{"formula": "rutile TiO2", "case": "vanadium substituting for Ti, charge -1, spin 1, about D2h symmetry, nucleus: Ti with 6 O at 1.92 to 2.02 Å, 3.54 Å from the atom with the most spin, mean of 4 alike", "xc": "DD-PBE0 on HSE06 geometries", "remark": "hardly checked against measurements for such a metal", "⁴⁷Ti Fermi contact term a_iso [MHz]": -0.70, "A_dip(⁴⁷Ti) (A∥ = A_iso + 2A_dip) [MHz]": -0.22}
{"formula": "polar orthorhombic HfO2", "sg": "Pca21, no. 29", "case": "F_O-Ti_Hf complex, charge 0, spin 1/2, on the O site with 3 Hf at a mean 2.10 Å, about C1 symmetry, nucleus: Ti with 6 O at 2.04 to 2.39 Å and 1 F at 2.15 Å, part of the defect and with the most spin", "xc": "PBEsol on HSE06 geometries", "remark": "transition-metal guests' couplings missed their lab check; much of the isotropic part may be the PAW potential's error; the electron may be partly the host's own; the orbital term is left out, and may be large", "⁴⁷Ti Fermi contact term a_iso [MHz]": 36.5}
{"formula": "β-Ga2O3", "sg": "C2/m, no. 12", "case": "Al_Ga-Ti_Ga complex, charge 0, spin 1/2, on the Ga site with 6 O at a mean 2.00 Å and the Ga site with 6 O at a mean 2.00 Å, about C1 symmetry, nucleus: Ti with 6 O at 1.96 to 2.15 Å, part of the defect and with the most spin", "xc": "PBEsol on HSE06 geometries", "remark": "transition-metal guests' couplings missed their lab check; much of the isotropic part may be the PAW potential's error; the orbital term is left out, and may be large", "⁴⁷Ti Fermi contact term a_iso [MHz]": 17.1}
{"formula": "MgO", "sg": "Fm-3m", "case": "Ti on Mg's site next to interstitial H, charge -1, spin 1, about C3v symmetry, nucleus: Ti with 1 H at 1.69 Å and 6 O at 2.23 to 2.25 Å, part of the defect and with the most spin", "xc": "r2SCAN on HSE06 geometries", "remark": "transition-metal guests' couplings missed their lab check; much of the isotropic part may be the PAW potential's error; the orbital term is left out, and may be large; in a test radical the isotropic part was over 25% off the all-electron value", "⁴⁷Ti Fermi contact term a_iso [MHz]": 20.8}
{"formula": "tetragonal SrTiO3", "sg": "I4/mcm", "case": "Re on Ti's site, charge +1, spin 1, about C1 symmetry, nucleus: Ti with 6 O at 1.90 to 2.00 Å, 3.91 Å from the atom with the most spin", "xc": "r2SCAN on HSE06 geometries", "remark": "hardly checked against measurements for such a metal; some of the distortion may be the host's own; in a test radical the isotropic part was over 25% off the all-electron value", "⁴⁷Ti Fermi contact term a_iso [MHz]": 1.12, "A_dip(⁴⁷Ti) (A∥ = A_iso + 2A_dip) [MHz]": -0.24}
{"formula": "β-Si3N4", "case": "C_Si-Ti_Si complex, charge -1, spin 1/2, about Cs symmetry, nucleus: Ti with 5 N at 1.93 to 2.42 Å, part of the defect and with the most spin", "xc": "PBEsol on HSE06 geometries", "remark": "transition-metal guests' couplings missed their lab check; much of the isotropic part may be the PAW potential's error; the orbital term is left out, and may be large", "⁴⁷Ti Fermi contact term a_iso [MHz]": 19.4}
{"formula": "wurtzite AlN", "sg": "P63mc, no. 186", "case": "Ti_Al center, charge -1, spin 1, about C3v symmetry, nucleus: Ti with 4 N at 2.07 to 2.22 Å, part of the defect and with the most spin", "xc": "HSE06", "remark": "transition-metal guests' couplings missed their lab check; much of the isotropic part may be the PAW potential's error; the orbital term is left out, and may be large", "⁴⁷Ti Fermi contact term a_iso [MHz]": 32.5}